Compound & System & Theory & Remark & Free-surface segregation energy from a substitutional site in bulk Ru (negative if bound) (solute at its most stable site on either fracture surface) [eV] \\
\hline
hcp-Ru STGB (11-21)[1-100] with F solute & solute coverage of one atom per 0.84 nm² & r²SCAN & not checked against measurements; the host has moments that may be an artifact & -5.65 \\